DFT results

formula; space group; case; method; remark; result
trigonal Co₅Pd; No. 164; at 5 GPa; PBEsol+DMFT; -; "largest paramagnetic-state d-shell local moment at long times 1.054 μ_B; largest equal-time local magnetic moment of any d shell 1.707 μ_B; quasiparticle mass enhancement 2.484"
hexagonal MnGaO₃; No. 194; -; PBEsol+DMFT; -; "largest paramagnetic-state d-shell local moment at long times 3.935 μ_B; largest equal-time local magnetic moment of any d shell 4.005 μ_B"
cubic Ti₂WAl; No. 225; -; PBEsol+DMFT; -; "largest paramagnetic-state d-shell local moment at long times 0.081 μ_B; largest equal-time local magnetic moment of any d shell 1.611 μ_B; quasiparticle mass enhancement 1.120"
cubic NbPt₃; No. 221; -; PBEsol+DMFT; -; "largest paramagnetic-state d-shell local moment at long times 0.366 μ_B; largest equal-time local magnetic moment of any d shell 1.744 μ_B; quasiparticle mass enhancement 1.175"
tetragonal CsCo₂P₂; No. 139; -; PBEsol+DMFT; -; "largest paramagnetic-state d-shell local moment at long times 0.107 μ_B; largest equal-time local magnetic moment of any d shell 1.391 μ_B; quasiparticle mass enhancement 1.217"
orthorhombic TiPt₄Al; No. 65; -; PBEsol+DMFT; -; "largest paramagnetic-state d-shell local moment at long times 0.091 μ_B; largest equal-time local magnetic moment of any d shell 1.527 μ_B; quasiparticle mass enhancement 1.042"
tetragonal Co₂HfSi₂; No. 139; -; PBEsol+DMFT; -; "largest paramagnetic-state d-shell local moment at long times 0.121 μ_B; largest equal-time local magnetic moment of any d shell 1.347 μ_B; quasiparticle mass enhancement 1.239"
cubic Ru₃Al; No. 225; fixed Fe₃Al cell; PBEsol+DMFT; -; "largest paramagnetic-state d-shell local moment at long times 0.500 μ_B; largest equal-time local magnetic moment of any d shell 1.635 μ_B; quasiparticle mass enhancement 1.501"
tetragonal Mo₄Ag; No. 87; -; PBEsol+DMFT; -; "largest paramagnetic-state d-shell local moment at long times 0.117 μ_B; largest equal-time local magnetic moment of any d shell 1.762 μ_B; quasiparticle mass enhancement 1.114"
tetragonal HfNbO₄; No. 109; -; PBEsol+DMFT; -; "largest paramagnetic-state d-shell local moment at long times 0.591 μ_B; largest equal-time local magnetic moment of any d shell 1.490 μ_B; quasiparticle mass enhancement 1.704"
orthorhombic Sc₃TiGa₂Co₆; No. 71; -; PBEsol+DMFT; -; "largest paramagnetic-state d-shell local moment at long times 0.201 μ_B; largest equal-time local magnetic moment of any d shell 1.596 μ_B; quasiparticle mass enhancement 1.454"
CoNi2Al3; P-3m1; -; PBEsol+DMFT; -; "largest paramagnetic-state d-shell local moment at long times 0.312 μ_B; largest equal-time local magnetic moment of any d shell 1.333 μ_B; quasiparticle mass enhancement 1.403"
cubic Ti₃AuN; No. 221; +3% (001) biaxial strain; PBEsol+DMFT; -; "largest paramagnetic-state d-shell local moment at long times 0.327 μ_B; largest equal-time local magnetic moment of any d shell 1.609 μ_B; quasiparticle mass enhancement 1.413"
tetragonal VRh₂Ga; No. 123; -; PBEsol+DMFT; -; "largest paramagnetic-state d-shell local moment at long times 0.397 μ_B; largest equal-time local magnetic moment of any d shell 1.898 μ_B; quasiparticle mass enhancement 1.325"
La3CoSn; Pm-3m; -; PBEsol+DMFT; -; "largest paramagnetic-state d-shell local moment at long times 0.062 μ_B; largest equal-time local magnetic moment of any d shell 1.370 μ_B; quasiparticle mass enhancement 1.035"
HfVInN; P-3m1; on the lattice of HfTiInN; PBEsol+DMFT; -; "largest paramagnetic-state d-shell local moment at long times 0.273 μ_B; largest equal-time local magnetic moment of any d shell 1.840 μ_B; quasiparticle mass enhancement 1.249"
In2MnCdF6; Fm-3m; on the lattice of In2MnZnF6; PBEsol+DMFT; -; "largest paramagnetic-state d-shell local moment at long times 4.879 μ_B; largest equal-time local magnetic moment of any d shell 4.891 μ_B"
orthorhombic TiFeO₃; No. 38; -; PBEsol+DMFT; -; "largest paramagnetic-state d-shell local moment at long times 3.800 μ_B; largest equal-time local magnetic moment of any d shell 3.833 μ_B"
SbRh3; Pm-3m; -; PBEsol+DMFT; -; "largest paramagnetic-state d-shell local moment at long times 0.060 μ_B; largest equal-time local magnetic moment of any d shell 1.225 μ_B; quasiparticle mass enhancement 1.164"
orthorhombic PtRh₂Cu; No. 65; -; PBEsol+DMFT; -; "largest paramagnetic-state d-shell local moment at long times 0.203 μ_B; largest equal-time local magnetic moment of any d shell 1.270 μ_B; quasiparticle mass enhancement 1.212"
Mn3FeNi2Ge2; Fmmm; -; PBEsol+DMFT; -; "largest paramagnetic-state d-shell local moment at long times 2.962 μ_B; largest equal-time local magnetic moment of any d shell 3.260 μ_B"
monoclinic NaLa₂RuO₆; No. 12; -; PBEsol+DMFT; not the ground state; "largest paramagnetic-state d-shell local moment at long times 2.348 μ_B; largest equal-time local magnetic moment of any d shell 2.663 μ_B"
L10 NiPt; P4/mmm; -; PBEsol+DMFT; -; "largest paramagnetic-state d-shell local moment at long times 0.331 μ_B; largest equal-time local magnetic moment of any d shell 1.068 μ_B; quasiparticle mass enhancement 1.635"
orthorhombic MnAu₂; No. 71; -; PBEsol+DMFT; -; "largest paramagnetic-state d-shell local moment at long times 3.901 μ_B; largest equal-time local magnetic moment of any d shell 3.988 μ_B"